Pca2_1 Hf<sub>0.5</sub>Zr<sub>0.5</sub>O<sub>2</sub>(001) ferroelectric capacitor with Si-terminated CoSi<sub>2</sub>(001) electrodes under short-circuit boundary conditions, 16 cation planes thick, ordered alloy, fluorite-type CoSi2 strained to fit the film, abrupt single-domain model, polarization counted from cubic fluorite, planes counted from the interface that the polarization points away from / r²SCAN+rVV10 (remark: not checked against measurements; the electrode is strained by up to 5.1%) / layer-resolved out-of-plane cation–anion polar shift (cation layer 14): 0.30 Å / layer-resolved out-of-plane cation–anion polar shift (cation layer 15): 0.28 Å